DFT results

Ag3CuCl4 (R-3m)
functional: GFN1-xTB (tight binding)
remark: doubtful
hole mass (harmonic mean over directions): 5.406 m_e

ordered Ge0.5Sn0.5Br2 (P4/nmm)
functional: rVV10
hole mass (harmonic mean over directions): 0.377 m_e

Sn4Se5S3 (Cm), +1.5% uniaxial strain along [001]
functional: DFT (LDA)
remark: doubtful
hole mass (harmonic mean over directions): 0.859 m_e

InScZnO4 (R3m)
functional: rev-vdW-DF2
hole mass (harmonic mean over directions): 1.822 m_e

ordered Si0.5Ge0.5 (Pmm2)
functional: rev-vdW-DF2
hole mass (harmonic mean over directions): 0.135 m_e

ordered Hf0.75Ti0.25S2 (P2/m)
functional: PBE+D3(BJ)
hole mass (harmonic mean over directions): 0.571 m_e

ordered Hf0.5Zr0.25Ti0.25O2 (P-42m), -0.5% equibiaxial strain in (001)
functional: DFT (LDA)
remark: doubtful
hole mass (harmonic mean over directions): 2.304 m_e

ordered Al0.5In0.5GaO3 (P-3m1), -0.5% equibiaxial strain in (0001)
functional: GLLB-SC
remark: doubtful
hole mass (harmonic mean over directions): 1.763 m_e

ordered Ge0.5Si0.5O2 (C2), +1.5% equibiaxial strain in (001)
functional: PBE+D3(BJ)
remark: doubtful
hole mass (harmonic mean over directions): 3.362 m_e

InGa5P6 (Cm)
functional: DFT-PBEsol
hole mass (harmonic mean over directions): 0.197 m_e

ordered SnSe0.5Te0.5, 2D form, strained +1% along both in-plane axes
functional: DFT-r2SCAN
remark: doubtful: the k-points may have missed a band edge, or a crossing of bands
hole mass (harmonic mean over directions): 0.097 m_e

BaO (P4/nmm)
functional: rev-vdW-DF2
remark: doubtful
hole mass (harmonic mean over directions): 1.665 m_e

ZrGeSiO6 (P2)
functional: DFT-r2SCAN
remark: doubtful
hole mass (harmonic mean over directions): 2.628 m_e

AlNbO4 (P-4m2), keeping the ScNbO4 lattice
functional: DFT-PBE
hole mass (harmonic mean over directions): 1.014 m_e

Na3AlF6 (Fm-3m)
functional: SCAN
remark: doubtful
hole mass (harmonic mean over directions): 3.280 m_e

cubic BaZrO3 (Pm-3m), +2.25% axial strain in the [001] direction
functional: DFT-PBE
remark: doubtful
hole mass (harmonic mean over directions): 1.280 m_e

ordered Al0.25Ga0.75BNP (P-6m2), +2% equibiaxial strain in (0001)
functional: PBE+D3(BJ)
remark: doubtful: the gap is so narrow that the bands may be inverted
hole mass (harmonic mean over directions): 0.258 m_e

ilmenite-type MnNiO3 (R-3), +1.5% uniaxial strain along [1-100]
functional: DFT-r2SCAN
remark: not the ground state; doubtful
hole mass (harmonic mean over directions): 1.624 m_e

LiMg6GaO8 (P4/mmm), uniaxially strained by +2% along [110], zero transverse strain
functional: MS2
remark: doubtful
hole mass (harmonic mean over directions): 1.390 m_e

Sr2PtSO6 (C2/m)
functional: DFT-PBEsol
remark: doubtful
hole mass (harmonic mean over directions): 2.898 m_e

SnSi5Ge6 (Cm)
functional: DFT-PBEsol
remark: doubtful: the gap is so narrow that the bands may be inverted
hole mass (harmonic mean over directions): 0.123 m_e

SnPtS4 (C2/m), -1% equibiaxial strain in (100)
functional: DFT (LDA)
hole mass (harmonic mean over directions): 0.488 m_e
energy relative to the unstrained cell: 2.145 meV/atom
mean in-plane stress, positive in tension: -1.778 GPa

KTlAl2H8 (Cmmm)
functional: DFT-PBEsol
hole mass (harmonic mean over directions): 0.313 m_e
shear modulus (Hill average): 22.03 GPa
Young's modulus (Hill average): 54.12 GPa
Poisson's ratio (Hill average): 0.229
longitudinal speed of sound in a polycrystal: 4.078 km/s

LaYSc2O6 (Pm), at 4.5 GPa
functional: WC
hole mass (harmonic mean over directions): 2.357 m_e

TiSiO4 (Pnc2), (001) in-plane biaxial strain of -3%, no out-of-plane cell relaxation
functional: DFT-r2SCAN
hole mass (harmonic mean over directions): 1.711 m_e

Rb6ClBr5 (C2/m), +0.5% equibiaxial strain in (100)
functional: DFT-r2SCAN
remark: doubtful
hole mass (harmonic mean over directions): 1.236 m_e

ordered WS1.5Se0.5 (P3m1), +1% axial strain in the [11-20] direction
functional: GLLB-SC
hole mass (harmonic mean over directions): 0.684 m_e

ordered Ga0.5Al0.5P0.25As0.75 (Cm), uniaxially strained by +2% along [100], zero transverse strain
functional: DFT-PBE
hole mass (harmonic mean over directions): 0.188 m_e

KLaTi2O6 (P4/mmm), +3.6% shear deformation between [100] and [001]
functional: DFT (LDA)
remark: doubtful
hole mass (harmonic mean over directions): 1.266 m_e

LiBiSn2O6 (R3)
functional: SCAN
hole mass (harmonic mean over directions): 1.775 m_e

Ga2AlN3 (Cm), -1.5% equibiaxial strain in (001)
functional: DFT-PBEsol
hole mass (harmonic mean over directions): 0.554 m_e
energy relative to the unstrained cell: 5.905 meV/atom
mean in-plane stress, positive in tension: -5.670 GPa

Ge3Si3N8 (Pm)
functional: GLLB-SC
hole mass (harmonic mean over directions): 1.591 m_e